transition-state theory on HSE06-D3(BJ)//r2SCAN+rVV10 predicts that the etch step *SnF2 + HCl(g) → *SnF2-Cl + H (on 1 O) (HCl splitting its H-Cl bond) on rutile-type SnO$_{2}$(110) bearing 4.7 terminal F/nm² and 4.7 bridging F/nm² after fluorination (initial-state d(Sn–O) = 2.02, 2.02, 2.03, 2.03 Å, d(Sn–F) = 2.08, 2.08 Å, 1.29 nm² surface cell) (remark: not checked against measurements; may be too low, as electrons may enter the slab's coarsely sampled conduction band; sensitive to the slab's thickness) has a log10 of the forward rate constant (s⁻¹) at 25 °C, starting from the adsorbed reactant of -12.4, a log10 of the forward rate constant (s⁻¹) at 250 °C, starting from the adsorbed reactant of -2.6 and a log10 of the forward rate constant (s⁻¹) at 600 °C, starting from the adsorbed reactant of 2.5.
RPBE//rev-vdW-DF2 gives the reaction Sc(MeCp)3* → Sc(MeCp)2* + (MeCp)* on Al/Sc-terminated Al3Sc(111) precovered with 6.9 H per nm² (slab cell with a surface area of 2.03 nm²) (remark: the barrier may be too high, as the path starts above the reactants' lowest state; the surface itself rearranges; the search may have missed a lower arrangement of the layer; no saddle was found on the path; the clean surface's value is doubtful) a change in peak energy of the proposed reaction pathway from the clean surface, both referenced to the gas phase of -0.37 eV.
DFT-PBEsol predicts that ZnO (wurtzite), Zr content 4.17% of cation sites, compensating cation vacancies 4.17% of cation sites (zero stress, single Zn$_{44}$Zr$_{2}$O$_{48}$ SQS, homogeneous polarization switching via the nonpolar h-BN-like phase) (remark: not checked against measurements) has a ferroelectric switching barrier of 86.6 meV per formula unit, an E$_{reversed}$ − E$_{initial}$ (dopants fixed in place) of 13.0 meV per formula unit and a P$_{s}$ = ΔP/2 along the c axis of 77.7 μC/cm2.
rev-vdW-DF2//r2SCAN+rVV10 predicts that the removal of one surface atom as WBr4(g) on initially bare W(110), after adsorbing 14.2 Br per nm² (0.85 nm² cell) (remark: not checked against measurements; a rebuilt layer, which a real surface needn't reach; an upper bound) has an E$_{removal}$ (easiest site found, any ligands from the surface) of 0.03 eV.